Calculations on a pair made of a tin substitutional on hafnium and a carbon substitutional on oxygen (Sn$_{\mathrm{Hf}}$–C$_{\mathrm{O}}$) in baddeleyite-type hafnium(IV) oxide (O site surrounded by 3 Hf atoms averaging 2.08 Å away, m$_{tot}$(q = 0) = 2 μB, m$_{tot}$(q = -1) = 1 μB, q = -1 not in its ground-state configuration) with DD-r2SCAN (remark: one charge is never the lowest (negative U); the spin is unsure; such values missed their lab check) yield an emission FWHM at 0 K for electron capture in charge state 0 of 0.53 eV.
With DD-r2SCAN, we obtain for a sulfur substitutional on oxygen (S$_{\mathrm{O}}$) in ordered Hf$_{0.5}$Zr$_{0.5}$O$_{2}$ (Pc) (O site, 2 Hf + 2 Zr neighbours at a mean 2.19 Å, net moment 0 μB at charge +6 and 1 μB at charge +5) (remark: it has rearranged away from the named sites; one charge is never the lowest (negative U); an unsure charge correction; a lower structure may be missing; the host also self-traps holes; such values missed their lab check) a full width at half maximum of the emission band at 0 K for hole capture at charge +5 of 0.59 eV.
With DFT-HSE06, we obtain for a rhenium substitutional on aluminum (Re$_{\mathrm{Al}}$) in w-aluminium nitride (total magnetization (μB): 1 for q = -1, 0 for q = -2, metastable minimum for q = -1) (remark: such values missed their lab check) a full width at half maximum of the emission band at 0 K for hole capture at charge -2 of 0.46 eV.
With DD-r2SCAN, we obtain for a pair made of a carbon-site vacancy and antisite silicon on the carbon sublattice (V$_{\mathrm{C}}$–Si$_{\mathrm{C}}$) in 4H-carborundum (hk configuration on C sites, total magnetic moment 0 μ_B for q = 0 and 1 μ_B for q = -1) (remark: such values missed their lab check) a full width at half maximum of the emission band at 0 K for hole capture at charge -1 of 0.40 eV.
With DD-r2SCAN, we obtain for N on O's site in anatase TiO2 (I41/amd) (net spin 1 μB at charge +2 and 0 μB at charge +1, in a metastable form at charge +2) (remark: one charge is never the lowest (negative U); the host also self-traps holes; such values missed their lab check) a full width at half maximum of the emission band at 0 K for hole capture at charge +1 of 0.58 eV.
Calculations on a pair made of an oxygen-site vacancy and a fluorine substitutional on oxygen (V$_{\mathrm{O}}$–F$_{\mathrm{O}}$) in alpha-quartz silicon(IV) oxide (total magnetization (μB): 1 for q = +2, 0 for q = +1, metastable minimum for q = +2) with DD-r2SCAN (remark: one charge is never the lowest (negative U); the pair isn't bound at some charges; such values missed their lab check) yield an emission FWHM at 0 K for electron capture in charge state +2 of 0.76 eV.
Calculations on a pair made of a substitutional platinum impurity and a substitutional boron impurity (Pt$_{\mathrm{Si}}$–B$_{\mathrm{Si}}$) in diamond cubic elemental silicon (μ$_{tot}$(q = 0) = 1 μB, μ$_{tot}$(q = -1) = 0 μB) with DFT-r2SCAN (remark: such values missed their lab check) yield an emission FWHM at 0 K for electron capture in charge state 0 of 0.10 eV and a full width at half maximum of the emission band at 0 K for hole capture at charge -1 of 0.09 eV.
With HISS, we obtain for Tc on Zr's site in monoclinic ZrO2 (P21/c) (net spin 0 μB at charge +3 and 1 μB at charge +2) (remark: such values missed their lab check) an emission FWHM at 0 K for electron capture in charge state +3 of 0.56 eV.
With HISS, we obtain for Ga on In's site next to a vacancy of In in bixbyite In2O3 (Ia-3) (on the In site with 6 O neighbours at a mean 2.19 Å and the In site with 6 O neighbours at a mean 2.19 Å, net spin 1 μB at charge 0 and 0 μB at charge -1) (remark: the host also self-traps holes; such values missed their lab check) a full width at half maximum of the emission band at 0 K for hole capture at charge -1 of 0.55 eV.
Calculations on a bismuth substitutional on indium (Bi$_{\mathrm{In}}$) in cubic indium monophosphide (F$\bar{4}$3m) (μ$_{tot}$(q = +1) = 1 μB, μ$_{tot}$(q = 0) = 0 μB) with DD-r2SCAN (remark: such values missed their lab check) yield an emission FWHM at 0 K for electron capture in charge state +1 of 0.15 eV and a full width at half maximum of the emission band at 0 K for hole capture at charge 0 of 0.14 eV.
Calculations on a pair made of antisite silicon on the nitrogen sublattice and an aluminum substitutional on silicon (Si$_{\mathrm{N}}$–Al$_{\mathrm{Si}}$) in β-trisilicon tetranitride (N site surrounded by 3 Si atoms averaging 1.74 Å away, m$_{tot}$(q = 0) = 0 μB, m$_{tot}$(q = -1) = 1 μB, q = 0 not in its ground-state configuration) with DFT-HSE06 (remark: one charge is never the lowest (negative U); the pair isn't bound at some charges; such values missed their lab check) yield an emission FWHM at 0 K for electron capture in charge state 0 of 0.62 eV and a full width at half maximum of the emission band at 0 K for hole capture at charge -1 of 0.53 eV.
Calculations on a titanium substitutional on molybdenum (Ti$_{\mathrm{Mo}}$) in 2H-moly disulfide (P6$_{3}$/mmc) (μ$_{tot}$(q = 0) = 0 μB, μ$_{tot}$(q = -1) = 1 μB) with DD-r2SCAN (remark: such values missed their lab check) yield an emission FWHM at 0 K for electron capture in charge state 0 of 0.04 eV and a full width at half maximum of the emission band at 0 K for hole capture at charge -1 of 0.03 eV.